DFT results

We ran r2SCAN on cleavage along the (0001) plane of Al3Pd2 in P-3m1 (D513 structure, cut between atomic planes 1.50 Å apart, with Al outermost on both sides) and found that its traction (at a rigid opening of 1.4 Å) is 13.0 GPa, its traction (at a rigid opening of 1.9 Å) is 6.82 GPa, its traction (at a rigid opening of 2.6 Å) is 2.51 GPa and its traction (at a rigid opening of 3.6 Å) is 0.41 GPa.

We ran B3LYP-D4/C-PCM on the aqueous cleavage of the Ti-N bond of Ti(OOH)(OH)2-NHTi(OH)3 (a cluster model of titanium nitride in peroxide) by acid hydrolysis with H3O⁺ (3 further explicit waters, etchant at 1 mol/L, hydrolysis) (remark: this method missed its lab check; the metal has fewer neighbors than in many solids, so may react far more easily than its film; the metal may hold too few waters; ωB97M-V's barriers on metals are below measured ones; forms with a further bridge, which can be much lower, were left out) and found that its Gibbs energy rise at 25 °C (between the two points that set ωB97M-V's barrier) is 22.6 kJ/mol.

When the reaction O-H* + ZrCl4 → O-ZrCl3* + HCl at a full inhibitor layer of (dimethylamino)trimethylsilane (bound by SiMe3(NMe2) + H* → SiC3H9* + C2H7N; 2.8 per nm²) on amorphous SiO2 with 4.1 OH/nm² (1.45 nm² cell, gas at 10 Pa) is calculated with transition-state theory on optB88-vdW//r2SCAN+rVV10 (remark: not checked against measurements; one patch of a glass that a learned potential made; the slab has a lower form; with estimated vibrations), the log10 of the net rate per site in s⁻¹, ignoring competing reactions (150 °C) is -7.7, the log10 of the net rate per site in s⁻¹, ignoring competing reactions (250 °C) is -6.5 and the log10 of the net rate per site in s⁻¹, ignoring competing reactions (350 °C) is -5.6.

We ran ωB97M-V//ωB97X-D3(BJ) on an intermediate of the gas-phase ligand exchange Cu(dmap)2 + BH3 → CuH(dmap) + BH2OCH(CH2N(CH3)2)(CH3) (doublet, with both the old and the new bonds; dmap: 1-dimethylamino-2-propoxide) (remark: not checked against measurements) and found that its enthalpy at 298 K relative to the separated reactants is -142.0 kJ/mol.

We ran PBEsol on Sb_1 on Cu(111) (unreacted with the surface) (remark: the same calculation in r2SCAN+rVV10 missed its lab check) and found that its binding energy against the free atom (positive if bound) is 3.50 eV.

When the reaction aniline → NHPh* + H* (by N-H scission) on amorphous Al2O3 with 7.2 F per nm² (1.11 nm² cell) is calculated with HSE06-D3(BJ)//r2SCAN+rVV10 (remark: not checked against measurements; one patch of a glass that a learned potential made; the slab has a lower form), the reaction energy (from the separated reactants to the adsorbed products) is -0.47 eV.

We ran r2SCAN on oxygen vacancy with 2 incorporated hydrogen atoms near the interface of amorphous HfO2 on amorphous In2O3 (0.6 Å into the amorphous In2O3 from interface 1) (remark: one site in one model; one charge is only metastable; the passivant doesn't stay bonded at the defect; includes a wider rearrangement of the stack; the same calculation in HSE06 missed its lab check) and found that its transition level above valence band of amorphous In2O3 (+4/+3) is 3.63 eV.

When a Si atom (bonded to 4 O at 1.58 to 1.81 Å; 2.2 Å from the defect's centre; 4.0 Å into the amorphous SiO2 from the interface) at an O vacancy (charge +2; 3.5 Å into the amorphous SiO2 from the interface) in a stack of monoclinic HfO2(001) on amorphous SiO2 is calculated with PBEsol ΔSCF on HSE06 geometries (remark: atoms' shifts narrowly missed their lab check; one small model of the interface; includes a wider rearrangement of the stack; atoms move off their sites; the frozen core made Si's shifts 12% too large in test molecules), the final-state (screening) part of the Si 2p shift (relative to the same atom without the defect) is -0.02 eV.

We ran CCSD(T)//ωB97X-D3(BJ) on the gas-phase dissociative electron attachment e⁻ + Al(OEt)2 → Al(OEt) + OEt⁻ (remark: not checked against measurements) and found that its thermochemical threshold energy at 0 K is 1.08 eV.

When wurtzite ZnO with 25% Ca on the cation sublattice ((0001) film at -3% biaxial strain, one quasi-random Zn36Ca12O48 cell, single domain) is calculated with LDA (remark: not checked against measurements), the elastic constant C11 is 175 GPa, the elastic constant C12 is 121 GPa, the elastic constant C13 is 111 GPa, the elastic constant C33 is 200 GPa and the elastic constant C44 is 22 GPa.

When a Si vacancy near the interface of pseudomorphic Si0.75Ge0.25 on Si(001) (4.8 Å into the Si0.75Ge0.25 from interface 1, at a site bonded to 4 Si, Fermi level at the VBM of Si0.75Ge0.25, against Si) is calculated with r2SCAN (remark: one site in one model; includes a wider rearrangement of the stack; not checked against measurements), the formation energy (charge 0) is 3.52 eV and the formation energy (charge -2) is 4.37 eV.

When the reaction Ru(EtCp)(dmpd)* + H* → Ru(EtCp)* + Hdmpd* on Ru(10-15) (Hdmpd: 2,4-dimethyl-1,3-pentadiene, dmpd: 2,4-dimethylpentadienyl) is calculated with r2SCAN+rVV10//rev-vdW-DF2 (remark: the same calculation in rev-vdW-DF2 missed its lab check; the barrier may be far too high, as the path may not begin at the reactant's lowest pose; only an estimate, as no saddle converged), the activation barrier from the separately adsorbed reactants is 1.86 eV.